We ran r2SCAN on Sc4Sn2C (#139) and found that its formation energy from the elements is -0.85 eV per atom.

We ran r2SCAN on TaNbC2 (#194) and found that its formation energy from the elements is -0.69 eV per atom.

We ran r2SCAN on Ba4B11O20F (#36) and found that its formation energy from the elements is -2.90 eV per atom.

When dolomite-type CaSn(BO3)2 is calculated with r2SCAN, the formation energy from the elements is -2.63 eV per atom.

When Mn7Sb10O18I8 (#2) is calculated with r2SCAN+U+rVV10, the formation energy from the elements is -1.43 eV per atom.

When Ti8ON3 (C2/m) is calculated with r2SCAN+rVV10, the formation energy from the elements is -1.63 eV per atom.

We ran r2SCAN on Nb3MnFe8 (#160) and found that its formation energy from the elements is -0.05 eV per atom.

When Mg2RuSi2 (#12) is calculated with r2SCAN, the formation energy from the elements is -0.37 eV per atom.